InCrS<sub>3</sub>, neutral chromium-on-indium antisite (Cr<sub>In</sub>) in a sheet, supercell size: 20 atoms by HISS (remark: doubtful) => valence band maximum below the vacuum level 7.3 eV
SrPtIn (space group P-62m), (10-10) surface, 19.7 Å film by DFT-LDA => density of states within about 0.2 eV of the Fermi energy 0.542 states/eV per atom
InGa<sub>5</sub>Se<sub>5</sub>S (space group Cm, No. 8) by PET-MAD-S 1.6+D3(BJ) (machine-learned potential) => heat of formation -0.7 eV per atom
CoCrAs2 (space group Pmn21) by PBEsol+DMFT => largest screened d-shell local moment in the paramagnetic phase 2.528 μ_B, highest instantaneous on-site magnetic moment of the d electrons 2.965 μ_B
Sc6Zn5Sn (space group Cmmm), (010) surface, 7.1 Å film by hybrid DFT (HSE06) => density of states within about 0.2 eV of the Fermi energy 0.688 states/eV per atom
SbSeCl (space group R-3m, No. 166), 2D form, 1 ML by LDA (VWN) => calculated VBM–CBM gap 1.2 eV
Zr3CoPtNiAl3 (space group P3), neutral Al-on-Zr antisite, 27-atom cell by hybrid DFT (HSE06) => density of states within about 0.4 eV of the Fermi energy 0.343 states/eV per atom
TiNiSi4 (space group C2/m), neutral B interstitial, 36-atom cell, from the pure elements by hybrid DFT (HSE06) (remark: doubtful: it includes the strain energy of another functional's geometry) => formation energy 0.5 eV